Simulation summary

When WH3(O)F + SiH4 → WH4(O) + SiH3F (gas-phase ligand exchange) is calculated with CCSD(T)//ωB97X-D3(BJ) (remark: not checked against measurements), the reaction enthalpy at 298 K is 71.6 kJ/mol.
We ran CCSD(T)//ωB97X-D3(BJ) on Hf(NH2)I3 + NH3 → Hf(NH2)2I2 + HI (gas-phase protonolysis) (remark: the same calculation in ωB97M-V missed its lab check on transition metals' reaction enthalpies) and found that its reaction enthalpy at 298 K is 68.4 kJ/mol.
We ran CCSD(T)//ωB97X-D3(BJ) on the gas-phase insertion Pt(CH3)2(CO)2 + SiCl2 → Pt(SiCl2CH3)(CH3)(CO)2 (remark: the same calculation in ωB97M-V missed its lab check on transition metals' reaction enthalpies) and found that its reaction enthalpy at 298 K is -247.1 kJ/mol.
When the gas-phase protolysis TaH2(CH3O)Cp2 + CH3OH → TaH(CH3O)2Cp2 + H2 is calculated with PBE0-D3(BJ)//ωB97X-D3(BJ) (remark: the same calculation in ωB97M-V missed its lab check on transition metals' reaction enthalpies), the reaction enthalpy at 298 K is -40.5 kJ/mol.
When Sn(CH3)3Cl + HCl → Sn(CH3)2Cl2 + CH4 (gas-phase protonolysis) is calculated with CCSD(T)//ωB97X-D3(BJ), the reaction enthalpy at 298 K is -107.8 kJ/mol.
We ran PW6B95-D3(BJ)//ωB97X-D3(BJ) on InF3 + PH3 → In(PH2)F2 + HF (gas-phase protonolysis) and found that its reaction enthalpy at 298 K is -38.6 kJ/mol.
We ran PW6B95-D3(BJ)//ωB97X-D3(BJ) on the gas-phase ligand exchange RhCl3 + SiH3N(CH3)2 → Rh(N(CH3)2)Cl2 + SiH3Cl (remark: not checked against measurements; a ground state's spin is unsure) and found that its reaction enthalpy at 298 K is -87.0 kJ/mol.
When the gas-phase ligand exchange Ir(hfac)(CO)2 + Si2H6 → IrH(CO)2 + CF3C(O)CHC(CF3)OSiH2SiH3 (hfac: hexafluoroacetylacetonate) is calculated with ωB97M-V//ωB97X-D3(BJ) (remark: not checked against measurements), the reaction enthalpy at 298 K is 142.1 kJ/mol, the Gibbs energy of reaction at 100 °C and 1 bar is 124.7 kJ/mol, the Gibbs energy of reaction at 200 °C and 1 bar is 120.1 kJ/mol, the Gibbs energy of reaction at 300 °C and 1 bar is 115.6 kJ/mol and the Gibbs energy of reaction at 400 °C and 1 bar is 111.0 kJ/mol.